- 4H-SiC in P63mc, Cl on C's site next to interstitial H, on the hexagonal site of C, net spin 1 μB at charge +1 and 0 μB at charge 0, in a metastable form at charge +1: HSE06 hybrid DFT (remark: such energies were too low in their lab check) Eem^vert (e⁻ capture, initial q = +1) 0.29 eV, vertical optical ionization energy, electron to the conduction band, initial charge state 0 1.07 eV, classical (Franck-Condon) emission energy for radiative hole capture at charge 0 2.07 eV, vertical excitation energy from the VBM to the defect level, initial charge state +1 2.85 eV
- ReF6 + Zn(C2H5)2 → Re(C2H5)F5 + Zn(C2H5)F (gas-phase ligand exchange): PBE0-D3(BJ)//ωB97X-D3(BJ) (remark: not checked against measurements; strong spin-orbit coupling is left out) reaction enthalpy ΔHr (298 K) -42.5 kJ/mol
- gaseous Hf(NMe2)3(OAc), name: (acetato)tris(dimethylamido)hafnium: G0W0@ωB97X-D3(BJ)//ωB97X-D3(BJ) (remark: not checked against measurements) vertical ionization energy from occupied level 19 (counted from the HOMO, degenerate levels as one) 18.5 eV, vertical ionization energy from occupied level 20 (counted from the HOMO, degenerate levels as one) 19.6 eV, vertical ionization energy from occupied level 21 (counted from the HOMO, degenerate levels as one) 22.5 eV, vertical ionization energy from occupied level 22 (counted from the HOMO, degenerate levels as one) 24.3 eV, vertical ionization energy from occupied level 23 (counted from the HOMO, degenerate levels as one) 26.8 eV, vertical ionization energy from occupied level 24 (counted from the HOMO, degenerate levels as one) 30.2 eV
- Si3Ge (space group P-4m2) in which Ga replaces 1.56% of the Ge atoms (1.9×10²⁰ cm⁻³), non-SOC calculation, ordered alloy host at its undoped r2SCAN lattice constants, periodic neutral impurity array: LAK on r2SCAN geometries (remark: not checked against measurements) doping-induced shift of the lowest sublevel of the split valence band edge -0.237 eV, spectral weight (SW) of the lowest of the levels split from the top of the valence band 7 %, doping-induced shift of the second-lowest sublevel of the split valence band edge 0.050 eV, share of the valence-band-edge spectral weight in the second-lowest split level 92 %
- encounter complex of Ga(CH3)3 and CH3C(O)OH in the gas-phase protolysis yielding Ga(CH3C(O)O)(CH3)2 and CH4, multiplicity = 1: r2SCAN-D4//ωB97X-D3(BJ) (remark: not checked against measurements) enthalpy relative to the separated reactants at 298 K -62.0 kJ/mol
- AlN in the zinc blende structure with magnesium occupying 6.25% of the cation sites and compensating vacancies at 2.08% of the nitrogen sites, zero stress, one Al45Mg3N47 special quasirandom structure (SQS): HSE06 on r2SCAN+rVV10 geometries (remark: this method missed its lab check) calculated bandgap energy (counting any defect levels) 2.11 eV
- AlN, lithium-hafnium pair (Li(Al)–Hf(Al)), charge +1, spin 1, about Cs symmetry, nucleus: Al with 4 N at 1.87 to 1.89 Å, 1.89 Å from the atom with the most spin, mean of 2 alike, the lower in isotropic coupling's size of 2 such: DD-PBE0 on HSE06 geometries (remark: the isotropic part lacks core polarization) ²⁷Al isotropic hyperfine coupling constant -13.7 MHz, ²⁷Al anisotropic hyperfine constant b (A∥ = a + 2b) 0.59 MHz
- gaseous CuCp(CNMe), name: (cyclopentadienyl)(methyl isocyanide)copper: G0W0@ωB97X-D3(BJ)//ωB97X-D3(BJ) (remark: not checked against measurements) vertical ionization energy from occupied level 7 (counted from the HOMO, degenerate levels as one) 12.9 eV, vertical ionization energy from occupied level 8 (counted from the HOMO, degenerate levels as one) 13.2 eV, vertical ionization energy from occupied level 9 (counted from the HOMO, degenerate levels as one) 14.8 eV, vertical ionization energy from occupied level 10 (counted from the HOMO, degenerate levels as one) 16.6 eV, vertical ionization energy from occupied level 11 (counted from the HOMO, degenerate levels as one) 17.0 eV, vertical ionization energy from occupied level 12 (counted from the HOMO, degenerate levels as one) 17.0 eV
- InGaZnO4 (amorphous, surface OH: 6.9 nm⁻²), band of the symmetric Si-Cl stretch of Cl bonded to Si (the 2nd highest in wavenumber of 3 such; one mode per cell) at the reacting site before the step O-H* + O-Si(SiCl3)Cl2* → (O)2Si(SiCl3)Cl* + HCl (earlier: Si2Cl6 binds at O-H and loses Cl as HCl; SiCl3 = trichlorosilyl), cell area 1.2 nm²: rev-vdW-DF2 (remark: not checked against measurements; one small patch, and a learned potential made the glass) infrared intensity per cell for polarization perpendicular to the surface 19 km/mol
- Mo substituted at Al sites of the NiAl/bcc Ta (110)/(110) coincidence interface, one impurity atom per 0.70 nm², near-coincidence match of 2:3 surface cells, in-plane rotation 0°, misfit accommodated by straining the tantalum 0.1% and 0.1%: r2SCAN meta-GGA (remark: not checked against measurements; an idealized interface, with no sites tried inside the Ta) solute segregation energy to the energetically preferred site from a substitutional site in bulk NiAl (negative if bound) -0.65 eV
- SiH3OCH3 + BH3 → SiH4 + BH2OCH3 (gas-phase ligand exchange): transition-state theory with Eckart tunneling on CCSD(T)//ωB97X-D3(BJ) (remark: not checked against measurements; overstated, as the saddle lies below the reactants) base-10 logarithm of the limiting high-pressure rate constant k∞ in cm³ molecule⁻¹ s⁻¹ at 100 °C -14.3, base-10 logarithm of the limiting high-pressure rate constant k∞ in cm³ molecule⁻¹ s⁻¹ at 200 °C -14.2, base-10 logarithm of the limiting high-pressure rate constant k∞ in cm³ molecule⁻¹ s⁻¹ at 300 °C -14.1, base-10 logarithm of the limiting high-pressure rate constant k∞ in cm³ molecule⁻¹ s⁻¹ at 400 °C -14.0
- BH2 adsorbed on Ir(111) precovered with 2.5 Me-amd per nm², 1.61 nm² cell, Me-amd: N,N'-dimethylacetamidinate: optB88-vdW//rev-vdW-DF2 (remark: the same calculation in rev-vdW-DF2 missed its lab check on clean surfaces) formation energy referenced to gas-phase BH3 and H2 -1.86 eV
- amorphous indium gallium zinc oxide with an atomic ratio of In:Ga:Zn = 3:2:1, O atom (bonded to 2 In and 1 Ga; 2.75 Å from the defect) at an O vacancy with one H 2.0 Å away (charge -1; as H on metal; the missing O was bonded to 3 In and 1 Ga; the metals nearest to the vacant site are Ga at 1.8 Å, In at 1.8 Å, In at 2.2 Å, In at 2.4 Å and Ga at 3.8 Å): HSE06 on r2SCAN geometries (remark: such values missed their lab check; a learned potential made the glass; it may ionize in a larger cell; metals trap two of the electrons, and in HSE06 such forms are almost never as stable as charge +1) ¹⁷O NMR quadrupolar coupling parameter C_Q 5.25 MHz
- 2×2 adatom structure of clean Si(111), reaction P(SiH3)3(g) → P(SiH3)2* + SiH3* (dissociative adsorption; P(SiH3)2 goes to the Si adatom and SiH3 to the Si rest atom) at an adatom and the nearest rest atom (bare Si and bare Si), 1.54 nm² surface cell: transition-state theory on r2SCAN+rVV10 (remark: this method missed its lab check on barriers; a spin crossing wasn't calculated; the surface has already gained unpaired spins) log k (base 10, s⁻¹) referenced to the adsorbed state, T = 400 °C 10.8, log k (base 10, s⁻¹) referenced to the adsorbed state, T = 600 °C 11.0, log k (base 10, s⁻¹) referenced to the adsorbed state, T = 800 °C 11.2, log k (base 10, s⁻¹) referenced to the adsorbed state, T = 1000 °C 11.3
- Ru in Fm-3m, under uniaxial tension along [211], all other stress components relaxed: r2SCAN meta-GGA relative change in volume ΔV/V0 under 1% tensile strain 0.5 %, relative change in volume ΔV/V0 under 2.5% tensile strain 1.3 %, relative change in volume ΔV/V0 under 5% tensile strain 2.7 %
- indium at the Σ19 (116)[1-10] symmetric tilt boundary of body-centered cubic Mo, one segregated atom for every 0.61 nm² of boundary: DFT (PBEsol) (remark: only its sign in r2SCAN was checked against measurements) Rice-Wang embrittlement energy per solute atom, signed negative for embrittlers and positive for cohesion enhancers, solute at its lowest-energy site on either fracture surface -1.51 eV
- gas-phase protolysis Ni(CH2CHCH2)2 + CH3C(O)OH → Ni(CH2CHCH2)(CH3C(O)O) + CH3CHCH2: CCSD(T)//ωB97X-D3(BJ) (remark: the same calculation in ωB97M-V missed its lab check on transition metals' reaction enthalpies; a large T1 diagnostic) reaction enthalpy ΔHr (298 K) -43.0 kJ/mol
- polar orthorhombic (Pca21) ZrO2 with Mg on 6.25% of the cation sites and compensating vacancies on 3.12% of the O sites, clamped to the polar phase's (001) plane at +2% biaxial strain, in its own lowest orientation, one quasi-random Zr30Mg2O62 cell: DFT (PBEsol) (remark: not checked against measurements) short lattice constant of the pseudocubic cell 4.998 Å, second-longest pseudocubic lattice parameter 5.157 Å, largest pseudocubic lattice parameter 5.332 Å
- amorphous InZnO_x (In/Zn = 2/1), In atom (neighbours O at 2.11, 2.12, 2.21 and 2.22 Å; H at 1.79 Å; nearest metal In at 3.24 Å; 1.79 Å from the defect) at an O vacancy holding two H (charge +2; as one H on metal and a hydroxyl; the missing O was bonded to 4 In; nearest metals In at 1.9 Å, In at 2.4 Å, In at 2.5 Å, In at 2.9 Å and Zn at 3.5 Å): LAK on r2SCAN geometries (remark: such values missed their lab check, which had only other elements; a learned potential made the glass) nuclear quadrupole interaction constant C_Q(¹¹⁵In) 213 MHz, asymmetry ηQ of the quadrupole coupling tensor 0.83
- INT2 of the aqueous acid hydrolysis of the Si–O bond in the SiF3–OSiH3 cluster (SiO2 model) with H3O⁺, 6 further explicit waters, etchant at 1 mol/L, associative path; at this point: adduct: B3LYP-D4/C-PCM interatomic distance r(Si-O) for the bond to the departing group 1.674 Å
- layered hexagonal AlN co-doped with 8.33 cat% Ca and 8.33 cat% Zr, held flat, Al40Ca4Zr4N48 SQS supercell, one configuration, coherent with wurtzite (0001) at +3% biaxial strain: DFT (PBEsol) (remark: not checked against measurements) energy difference from the wurtzite film, E − E_film(wurtzite) 144.1 meV per formula unit
- Y2Si2O7 in non-crystalline form, one H2 molecule, at one cell's bottleneck, in a ring of 3 Y, 2 Si and 5 O atoms, centred 1.8 Å from the nearest atom of the undisturbed glass, closest contact H to O 1.93 Å: r2SCAN+rVV10 (remark: not checked against measurements; a learned potential made the glass; bonds of the glass change) energy barrier for permeation from the gas phase to the highest saddle point on the most favourable path through the glass 1.43 eV, migration energy Em (deepest site to the peak of the lowest-barrier path across the glass) 1.52 eV, ZPE correction to the permeation barrier 0.18 eV
- gaseous AlH(SiMe3), name: hydrido(trimethylsilyl)aluminium: binary-encounter-Bethe (BEB) theory on G0W0 levels//ωB97X-D3(BJ) (remark: this method missed its lab check) maximum total electron ionization cross section σ_max 18.0 Å²
- (2×1) Si0.5Ge0.5(100) with one chlorine atom chemisorbed on each atom of the surface dimers, etch step (*Si)2(*SiCl)GeCl + HCl(g) → (*Si)(*SiCl)GeCl2 + *SiH (HCl breaking the Ge-Si back bond), Ge site with initial bond lengths Ge-Cl 2.16 Å and Ge-Si 2.40, 2.41, 2.46 Å, breaking the 2.41 Å bond, 1.22 nm² cell: transition-state theory on RPBE//r2SCAN+rVV10 (remark: r2SCAN+rVV10 missed its lab check on barriers; a lower path may exist; one random arrangement of the alloy) log₁₀ of the barrier-crossing rate (s⁻¹ per free site) from the gas phase at 25 °C and 1 Torr -37.1, log₁₀ of the barrier-crossing rate (s⁻¹ per free site) from the gas phase at 250 °C and 1 Torr -19.9, log₁₀ of the barrier-crossing rate (s⁻¹ per free site) from the gas phase at 600 °C and 1 Torr -10.6
- gaseous Fe(CO)4(NMe3), name: tetracarbonyl(trimethylamine)iron: binary-encounter-Bethe (BEB) theory on G0W0 levels//ωB97X-D3(BJ) (remark: not checked against measurements) total electron-impact ionization cross section Q_ion(50 eV) 24.5 Å², total electron-impact ionization cross section Q_ion(70 eV) 27.1 Å², total electron-impact ionization cross section Q_ion(100 eV) 27.5 Å², total electron-impact ionization cross section Q_ion(200 eV) 23.3 Å², total electron-impact ionization cross section Q_ion(500 eV) 14.6 Å², total electron-impact ionization cross section Q_ion(1000 eV) 9.06 Å²
- monoclinic As2Se3 in P21/c, interstitial Co, with the pure elements as reservoirs: HSE06 hybrid DFT (remark: a lower state may be missing; a hybrid suits this metal reservoir poorly; not checked against measurements) defect formation enthalpy with the Fermi energy at midgap -0.20 eV, favoured charge state with the Fermi energy at the middle of the band gap 1 e, formation energy in the +2 charge state with the Fermi level at the valence band maximum -1.78 eV, formation energy in the +1 charge state with the Fermi level at the valence band maximum -1.22 eV, formation energy in the 0 charge state with the Fermi level at the valence band maximum 0.42 eV, formation energy in the -2 charge state with the Fermi level at the valence band maximum 4.35 eV
- amorphous In-Zn oxide (In:Zn = 5:1), In atom (bonded to 5 O at 2.02 to 2.23 Å), defect-free, quenched sample 6: HSE06 on r2SCAN geometries (remark: such values missed their lab check, which had only other elements; a learned potential made the glass) nuclear quadrupole interaction constant C_Q(¹¹⁵In) 175 MHz
- the reaction Si3H8* + Cl* → SiH3SiH2SiH2* + HCl* on Si-terminated CoSi2(111) precovered with 9.0 Cl per nm², 1.12 nm² cell: harmonic transition-state theory on rev-vdW-DF2 (remark: this method missed its lab check on clean surfaces' barriers; the surface itself rearranges; the layer rearranges into a higher form than its reference, and a lower one may exist; the barrier may be too high, as the path starts above the reactants' lowest state; may include a further rebuilding of the surface; a lower path may have been missed; only an estimate, as no saddle converged) base-10 logarithm of the per-site forward rate constant in s⁻¹ at 200 °C and unit coverages -22.4, base-10 logarithm of the per-site forward rate constant in s⁻¹ at 300 °C and unit coverages -16.6, base-10 logarithm of the per-site forward rate constant in s⁻¹ at 400 °C and unit coverages -12.4, log10 of the reverse rate coefficient in s⁻¹ per surface site at 300 °C, for unit coverages of the reacting species -11.8
- SiO2/Si(001) stack (structure 4), O atom (bonded to 2 Si at 1.63 to 1.64 Å with an angle of 130°; 2.0 Å from the defect's centre; 2.4 Å into the amorphous SiO2 from the interface) at a Si dangling bond (backed by three O) with added F (charge 0; 4.0 Å into the amorphous SiO2 from the interface) in a stack: r2SCAN ΔSCF on HSE06 geometries (remark: atoms' shifts narrowly missed their lab check; one small model of the interface) oxygen 1s binding energy minus its average over the interior of the amorphous SiO2 lacking the defect -0.14 eV
- β-Si3N4(0001) with 6.0 NH2 and 6.0 NH per nm², reaction N-W(NtBu)2(NMe2)* + N2H4 → N-W(NtBu)2(NHNH2)* + HNMe2 (co-reactant's ligand exchange; following N-H* + W(NtBu)2(NMe2)2 → N-W(NtBu)2(NMe2)* + HNMe2; the grafted W is bonded to one NH of the surface), 1.50 nm² cell: rev-vdW-DF2//r2SCAN+rVV10 (remark: not checked against measurements) adsorption energy E_ads of the reactant (negative = exothermic) -0.48 eV, ΔE_rxn (separated reactants → separated products) 0.07 eV, energy of reaction ΔEr at the most favourable site studied (reactants and products both separated) -0.04 eV, energy change on going from infinitely separated reactants to surface-bound products, before any desorb -0.24 eV, desorption energy E_des of the gaseous product 0.31 eV
- c-BN, carbon on the boron site (C(B)), M_tot = 1 μ_B at q = 0, M_tot = 0 μ_B at q = -1: DD-r2SCAN (remark: one charge is never the lowest (negative U); such barriers missed their lab check, and real ones can be far lower) classical electron trapping barrier from configuration-coordinate potential energy curves, defect charge 0 before capture 0.01 eV
- RuSi in Pm-3m, V_Ru–Ar complex: r2SCAN+rVV10 on rescaled r2SCAN geometries (remark: not checked against measurements; the small cell strains the interstitial, raising its energy) common logarithm of the vacancy content per matrix atom that puts half of the Ar in Ar–vacancy complexes at 100 °C -64.4, common logarithm of the vacancy content per matrix atom that puts half of the Ar in Ar–vacancy complexes at 400 °C -35.3, common logarithm of the vacancy content per matrix atom that puts half of the Ar in Ar–vacancy complexes at 800 °C -21.9